- Mo(110) (clean surface), CF3COOH adsorbed, 1.12 nm² supercell: r2SCAN+rVV10 d(C_ads–Mo_surf), shortest 2.21 Å, d(O_ads–Mo_surf), shortest 2.15 Å, maximum fractional increase in the molecule's C-O bond length upon adsorption 18 %, sum of the Bader net atomic charges over the adsorbed molecule -1.16 e